1. initially unpassivated aluminum (100) surface with fluorine adsorbed to an areal density of 18.9 atoms/nm², reaction 1/2 F2(g) → F(surface), periodic surface cell, 1.27 nm² in area: rev-vdW-DF2//r2SCAN+rVV10 (remark: r2SCAN+rVV10 missed its lab check; a rebuilt layer, which a real surface needn't reach) integral reaction energy at this coverage, averaged from zero coverage -4.63 eV, incremental reaction energy, averaged from 12.6 per nm² up to this coverage -4.66 eV
2. Si(111):Cl, one Cl on each top Si atom, after substituting F for 2.6 Cl per nm², reaction Cl(surface) + HF(g) → F(surface) + HCl(g), periodic surface cell, 1.15 nm² in area: rev-vdW-DF2//r2SCAN+rVV10 (remark: r2SCAN+rVV10 missed its lab check on metals) integral reaction energy at this coverage, averaged from zero coverage -0.14 eV, incremental reaction energy, averaged from 0.9 per nm² up to this coverage -0.14 eV
3. initially clean amorphous HfO2 with 5.0 O atoms per nm² each replaced by 2 Cl, reaction O(surface) + Cl2(g) → 2 Cl(surface) + 1/2 O2(g), periodic surface cell, 1.20 nm² in area: HSE06//r2SCAN+rVV10 (remark: not checked against measurements; a rebuilt layer, which a real surface needn't reach; one patch of a glass that a learned potential made) integral reaction energy at this coverage, averaged from zero coverage -0.50 eV
4. initially bare Cu(110), after adsorbing 5.6 S per nm², reaction H2S(g) → S(surface) + H2(g), 0.72 nm² cell: rev-vdW-DF2//r2SCAN+rVV10 (remark: r2SCAN+rVV10 missed its lab check) integral reaction energy at this coverage, averaged from zero coverage -1.63 eV